compound & system & functional & remark & shift of the vacuum level from the unmodified surface (against the potential deep in the slab) [eV] \\
\hline
clean rutile GeO2(110) surface after O → 2 Br exchange at 2.8 O sites per nm² & 1.07 nm² supercell & RPBE//r²SCAN+rVV10 & sensitive to the slab's thickness & -0.17 \\
fluorinated hexagonal La2O3(0001) with F in a reconstructed form, loaded with 3.3 HF molecules per nm² & 1.20 nm² supercell & rev-vdW-DF2//r²SCAN+rVV10 & a rebuilt layer, which a real surface needn't reach & -0.19 \\
(10-10) surface of GaN, capped with one NH2 per top-layer Ga and one H per top-layer N, after uptake of 6.1 HCl per nm² & 0.99 nm² supercell & rev-vdW-DF2//r²SCAN+rVV10 & - & 1.08 \\
pristine monoclinic WO3(001) slab after adding 1.8 HF per nm² as adsorbate & 1.08 nm² supercell & r²SCAN+rVV10 & - & 0.10 \\